Computed values

1. C8H8BNF2 (P21): derived from the Bethe-Salpeter equation (on r2SCAN's bands) and from G0W0 with the Bethe-Salpeter equation (from r2SCAN) surplus of the singlet's energy over twice the triplet's 0.37 eV, energy of the lowest triplet exciton 0.92 eV
2. monoclinic Zn16SnP12 (C2/c), temperature: 300: Boltzmann equation in r2SCAN mean lattice thermal conductivity in r2SCAN at 300 K 0.90 W/(m K), lattice thermal conductivity in its worst direction at 300 K by the Boltzmann equation in r2SCAN 0.68 W/(m K), ratio of the best direction's lattice thermal conductivity to the worst's at 300 K by the Boltzmann equation in r2SCAN 1.56, mean width of the phonons, as a share of their frequency, at 300 K by the Boltzmann equation in r2SCAN 4.58 %, share of the lattice thermal conductivity that is tunnelling between modes at 300 K by the Boltzmann equation in r2SCAN 48.29 %
3. monoclinic AgGa2Ge2As5 (C2), temperature: 300, grain: 50: Boltzmann equation in r2SCAN mean width of the phonons, as a share of their frequency, at 300 K by the Boltzmann equation in r2SCAN 0.92 %, share of the lattice thermal conductivity that is tunnelling between modes at 300 K by the Boltzmann equation in r2SCAN 1.41 %
4. (132)-oriented orthorhombic Be7SiN6 surface (Pmm2): DFT (r2SCAN) surface energy 2.05 J/m2